First-principles data

With anisotropic Eliashberg theory in PBEsol, we obtain for La3PtSi2 [Pnma, #62] a Tc obtained by solving the anisotropic Eliashberg equations of 0.4 K.
Calculations on Zr2TcRu [Fm-3m] with anisotropic Eliashberg theory in PBEsol yield a Tc obtained by solving the anisotropic Eliashberg equations of 0.0 K.
Calculations on Nb4ZnSi [P4/mcc, #124] with anisotropic Eliashberg theory in PBEsol yield a Tc obtained by solving the anisotropic Eliashberg equations of 2.8 K.
With anisotropic Eliashberg theory in PBEsol, we obtain for BaSmAl4 [F-43m, #216] a Tc obtained by solving the anisotropic Eliashberg equations of 1.0 K.
Calculations on antiperovskite La3InO [Pm-3m] with anisotropic Eliashberg theory in PBEsol yield a Tc obtained by solving the anisotropic Eliashberg equations of 0.0 K. Experiment gives it a superconducting temperature of 10 K (perovskite).